[RPBE//r2SCAN+rVV10] hydroxylated wurtzite ZnO(0001) with 5.6 bridging OH/nm², reaction O-H* + SiH(NMe2)3 → O-SiH(NMe2)2* + HNMe2 (first ligand exchange), periodic surface cell, 1.08 nm² (remark: not checked against measurements; the polar slab has an unscreened field): adsorption energy of the reactant before it reacts (negative values mean binding) = 1.04 eV, energy of the separated products relative to the separated reactants = 0.33 eV, reaction energy from separated reactants to separated products, best site found = -0.34 eV, energy change from separated reactants to products still adsorbed on the surface = 0.50 eV, desorption energy of the gas-phase product = -0.18 eV
[r²SCAN] As dangling bond (backed by two Ga and one As) near the interface of Al2O3 on As-terminated GaAs(001), 1.2 Å into the GaAs from interface 1, the upper As-terminated (001) face of GaAs against Al2O3, total charge +1, reaction: As-H + H on an anion → bare As + H2 (remark: one path at one site in one model; the H2 is bound to the site; an end point may not be fully relaxed; more than one step, with one saddle converged; the path dips below its start; only H's modes are counted; not checked against measurements): vibrational zero-point term in the forward activation barrier for ¹H = -0.160 eV, change in forward barrier height due to zero-point energy, deuterated = -0.113 eV, zero-point energy correction to the reverse barrier for hydrogen = 0.001 eV, zero-point correction to the reverse barrier with deuterium = 0.001 eV, change in reaction energy due to zero-point energy, for hydrogen = -0.161 eV, reaction ZPE change, products minus reactants, with D = -0.114 eV
[RPBE//rev-vdW-DF2] the reaction NH3* + F* → NH2* + HF* on Mo(111) (remark: not checked against measurements): energy change of the surface reaction, each species adsorbed on its own = 1.00 eV
[r²SCAN] amorphous In-Ga-Zn oxide (In:Ga:Zn = 1:1:4), In atom (bonded to 5 O; 3.67 Å from the defect) at an O vacancy (charge +2; the missing O was bonded to 1 In and 3 Zn; nearest metals Zn at 2.4 Å, Zn at 2.4 Å, Zn at 2.4 Å, In at 2.6 Å and Zn at 3.1 Å) (remark: not checked against measurements; a learned potential made the glass; includes a lasting rearrangement of the glass; without the cell's charged background, about 0.2 eV higher per unit of positive charge; with the core hole its sign may differ): In 1s XPS binding energy shift (initial-state approximation) referenced to the mean of all In sites in the defect-free film = 0.38 eV, initial-state In 1s core-level binding energy shift relative to the same atom in the defect-free structure = 0.08 eV